First-principles data

PBE+D2 gives an isolated sheet of copper(II) sulfide (CuS) a work function of 4.83 eV.

DFT-r2SCAN predicts that Sr substituting for Ba in Ba2ZrRuO6 (P4/mmm) (1 in 8) has a lattice constant a of 4.107 Å, a lattice constant c of 8.198 Å, a mean distance from the doped site to its 12 nearest neighbours of 2.870 Å and a change in volume per atom of -0.604 %.

PET-MAD-S 1.6 (machine-learned potential) gives Al₄P₂S₃ (P6̄m2, hexagonal) a shear modulus (Hill average) of 30.82 GPa, a Young's modulus (Hill average) of 82.23 GPa, an elastic constant C11 of 164.2 GPa, an elastic constant C12 of 75.50 GPa, an elastic constant C13 of 34.06 GPa and an elastic constant C33 of 138.4 GPa.

DFT-PBE predicts that La₂ScAlO₆ (R3̄, rhombohedral) (remark: doubtful) has a hole mass (harmonic mean over directions) of 1.006 m_e.